| Crystal | Symmetry | Method | Remark | Directionally averaged hole effective mass (harmonic mean) [m0] |
|---|---|---|---|---|
| ordered Cd₀.₂₅Hg₀.₇₅S | P4̄3m, No. 215 | DFT-r2SCAN | doubtful: the gap is so narrow that the bands may be inverted | 0.080 |